Simulation summary

We ran rev-vdW-DF2 on Ga₂InB₃N₆ in P6̄2m (remark: doubtful: it relaxed to a cell whose proportions differ from the given one's by over 8%) and found that its volume is 13 Å³ per atom.
When Ti₃Pd₂PtGe₂Si in Amm2 is calculated with rSCAN, the DOS near EF (about ±0.2 eV) is 0.490 states/eV per atom.
We ran r²SCAN on Co2AgSi4 in R-3m and found that its density is 5.679 g/cc, its nearest-neighbor distance averaged over all atoms is 2.317 angstrom, its lattice parameter a is 3.710 angstrom, its cell parameter along the c axis is 24.87 angstrom and its mean radius of the first coordination shell around the silicon site is 2.533 angstrom.
When Fe₄PdMn₄ in I4/mmm is calculated with r²SCAN, the DOS near EF (about ±0.2 eV) is 0.629 states/eV per atom, the spin polarization P close to the Fermi level is -51.05 % and the maximum site-projected spin moment is 3.735 Bohr magnetons.
When LuCu₆O₈ in Fm3̄m is calculated with SevenNet-l3i5 (machine-learned potential), the lowest zone-center optical phonon frequency (negative if imaginary) is 92.61 cm-1.
When K₅HBr₄ in R3̄m is calculated with LDA, the calculated Eg is 2.7 eV.
When B20 CrGe in P213 (at 3 GPa) is calculated with PBEsol, the total magnetic moment per atom is 0.3 μB/atom.
When YScO₃ in Pmn2₁ is calculated with LDA (remark: doubtful: it includes the strain energy of another functional's geometry), the formation enthalpy is -3.8 eV/atom.
When CoS in P4₂/mmc is calculated with HSE06, the calculated Eg is 0.0 eV.
When MgCdGe2O4 in Pmm2 is calculated with HSE06+D3, the calculated Eg is 1.1 eV.
When Ba₂Al₃InO₈ in P3 is calculated with r²SCAN, the formation enthalpy is -3.0 eV/atom.
When Ba2Pt3AuSn4 in P-4m2 is calculated with PBEsol, the lowest zone-center optical phonon frequency (negative if imaginary) is -33.28 cm-1.
We ran MACE-MPA-0 (machine-learned potential) on CrNb3C2N2 in P3m1 (remark: without LO-TO splitting) and found that its highest optical phonon frequency at Γ is 554 cm-1.
We ran r²SCAN on Ba6Re2N6O in R-3 (+0.8% biaxial strain in the (0001) plane) and found that its total magnetic moment per atom is 0.0 μB/atom.
We ran SCAN+rVV10 on Mg₂Sc₆O in Fm3̄m (-4.5% isotropic strain within the (110) plane) and found that its DOS near EF (about ±0.2 eV) is 0.961 states/eV per atom, its strain energy per atom is 44.25 meV/atom and its mean biaxial stress (tension positive) is -7.663 GPa.
When Pb₆SSeTe₄ in Cm is calculated with GFN1-xTB (tight binding), the volume is 28 Å³ per atom.
When Hf₂VS₂Se₄ in Cm is calculated with HSE06+D3(BJ), the maximum site-projected spin moment is 1.710 Bohr magnetons.
We ran HSE06+D3(BJ) on CH₃F₂NOS in P1̄ (under an applied pressure of 2 GPa) (remark: doubtful) and found that its orientationally averaged effective hole mass (harmonic average) is 4.961 m_e.
When Ru₂Ni in C2/m is calculated with SevenNet-0 (machine-learned potential) (remark: without LO-TO splitting), the highest optical phonon frequency at Γ is 231 cm-1.
We ran MACE-MPA-0 (machine-learned potential) on Nb2RhCo3 in R-3m and found that its B0 is 232 GPa.
We ran r²SCAN on L12 Cu₃Ag in Pm3̄m and found that its DOS near EF (about ±0.2 eV) is 0.296 states/eV per atom, its G_VRH is 48.80 GPa, its VRH-averaged elastic modulus E is 131.5 GPa, its elastic constant C11 is 180.1 GPa, its elastic constant C12 is 125.7 GPa and its elastic constant C44 is 72.15 GPa.
When Sc₂As₂Se₃Te₃ in Pm (under an applied pressure of 4 GPa) is calculated with HSE06, the calculated minimum direct energy gap is 0.578 eV.
When RuCo₂GeSi₂ in Amm2 (uniaxial strain ∥ [001]: +2%) is calculated with r²SCAN, the total magnetic moment per atom is 0.3 μB/atom.
When Y₃ScGeBiTe₂ in Pm is calculated with r2SCAN+SOC, the volume is 28 Å³ per atom.